Simulation summary

When ordered In0.5Al0.5P0.5As0.5 [Pmm2, #25] is calculated with HSE06, the unit cell dimension a is 4.081 Å, the cell length b is 4.094 Å, the cell parameter along the c axis is 11.59 Å, the density is 4.250 g/cm^3, the mean nearest-neighbour distance is 2.482 Å and the smallest first-neighbour distance of arsenic is 2.464 Å.